Computed values

DFT (PBEsol) gives the OTi4Zn2 (20-3) surface (C2/m) a workfunction of 3.8 eV.
DFT (r2SCAN) gives the Ni5Ta2 (101) surface (Ibam) (without spin polarization) a workfunction of 4.8 eV.
DFT (r2SCAN) predicts that the (131) surface of C49 TiSi2 (Cmcm) has a workfunction of 4.5 eV. Experiment gives TiSi2 (Fddd) a work function of 3.95 eV.
r2SCAN+rVV10 predicts that the Bi3Se2Te2 (10-1) surface (C2/m) has a workfunction of 4.1 eV.
RPBE gives the MoPt2 (015) surface (Immm) a workfunction of 5.0 eV.
r2SCAN+rVV10 predicts that the BiLa3Rh (101) surface (Pnma) has a workfunction of 2.7 eV.
DFT (r2SCAN) predicts that the CsCl-type MgY (210) surface has a workfunction of 3.3 eV.
r2SCAN+rVV10 predicts that the (10-1) surface of In3Te2Se2 (C2/m) has a workfunction of 4.7 eV.